Computed values

glassy Te-As-Ge (30 at.% As and 11 at.% Ge, balance Te) by r²SCAN+rVV10 (remark: a learned potential made the glass) → ρ 5.329 g/cc, Young's modulus 19.0 GPa, average CN 2.57, average bond length 2.639 Å, E_form 0.0888 eV/atom
glassy zirconium silicon tantalum oxide (Si/(Zr+Si+Ta) = 0.36, Ta/(Zr+Si+Ta) = 0.09) by r²SCAN+rVV10 (remark: a learned potential made the glass) → ρ 4.498 g/cc, Young's modulus 94.8 GPa, average number of nearest neighbors per cation 5.30, average bond length 1.966 Å, E_form -3.31 eV/atom
glassy hafnium aluminum oxide (Hf0.93Al0.07O1.965) by r²SCAN (remark: a learned potential made the glass) → ε(0) 19.3
glassy Te-Ge-Sb-Se (23 at.% Ge, 18 at.% Sb and 11 at.% Se, balance Te) by r²SCAN (remark: a learned potential made the glass) → ε(0) 31.0
glassy tin silicon oxide (Sn0.74Si0.26O2) by r²SCAN+rVV10 (remark: a learned potential made the glass) → ρ 5.419 g/cc, Young's modulus 102 GPa, average number of nearest neighbors per cation 5.30, average bond length 1.978 Å, E_form -2.00 eV/atom
a-Co-B-Y (13 at.% B and 7 at.% Y, balance Co) by r²SCAN (remark: a learned potential made the glass) → ρ 7.978 g/cc, average CN 11.9, average bond length 2.509 Å, E_form 0.0241 eV/atom
amorphous Ta63La37 oxide by r²SCAN with HSE06's shift (remark: a learned potential made the glass) → computed E_Tauc 4.96 eV, optical constant n at 633 nm 2.082
glassy AlZrON (39.9 at.% Al, 3.9 at.% Zr, 33.1 at.% O and 23 at.% N) by r²SCAN (remark: a learned potential made the glass) → ε(0) 11.0
glassy SiMgON (30.2 at.% Si, 9.5 at.% Mg, 41 at.% O and 19.3 at.% N) by a learned potential → ρ 2.666 g/cc, atom density 80.05 atoms/nm³, coordination number averaged over all cations 4.163
amorphous Sb48As10Te27Se15 by r²SCAN with HSE06's shift (remark: a learned potential made the glass) → optical constant n at 1550 nm 4.956
amorphous Si93Ca7 oxynitride with 18% N by r²SCAN (remark: a learned potential made the glass) → ε(0) 5.23
amorphous Co81Nb19 by r²SCAN (remark: a learned potential made the glass) → ρ 8.893 g/cc, average CN 12.6, average bond length 2.594 Å, E_form 0.0846 eV/atom
amorphous In44Ge24Si19Sn13 oxide by r²SCAN (remark: a learned potential made the glass) → ε(0) 12.6
amorphous Si95C5 at 2.326 g/cm³ by r²SCAN (remark: a learned potential made the glass) → ε(0) 15.6
glassy germanium silicon niobium oxide (Si/(Ge+Si+Nb) = 0.19, Nb/(Ge+Si+Nb) = 0.15) by r²SCAN with HSE06's shift (remark: a learned potential made the glass) → computed E_Tauc 5.00 eV, optical constant n at 633 nm 1.645
glassy Se-Ge-Te (32 at.% Ge and 16 at.% Te, balance Se) by r²SCAN with HSE06's shift (remark: a learned potential made the glass) → optical constant n at 1550 nm 2.770